{"compound": "α-cristobalite SiO2(101) at a hydroxyl coverage of 4.9 nm⁻² (one OH per silanol Si)", "system": "reaction O-H* + O-SiH3* → (O)2SiH2* + H2 (later ligand exchange; following O-H* + SiH3(NiPr2) → O-SiH3* + HNiPr2; the grafted Si is bonded to one O of the surface), 1.63 nm² supercell", "method": "RPBE//r²SCAN+rVV10", "remark": "r2SCAN+rVV10 missed its lab check on barriers", "activation barrier [eV]": 1.84, "reverse barrier (from the adsorbed products) [eV]": 2.39}